extra O atom at an interstitial site near the amorphous HfO2/amorphous InGa3Zn2O8 interface (a-InGa3Zn2O8, 0.3 Å from interface 1, bonding 1 O + 2 Zn (charge +1) / 2 Hf + 2 Zn (charge -2)) was studied in r2SCAN meta-GGA (remark: one site in one model; shallow levels aren't counted; includes a wider rearrangement of the stack), where its stable charge with the Fermi level at the VBM of amorphous InGa3Zn2O8 equals 1 e and its stable charge with the Fermi level at the CBM of amorphous InGa3Zn2O8 equals -2 e.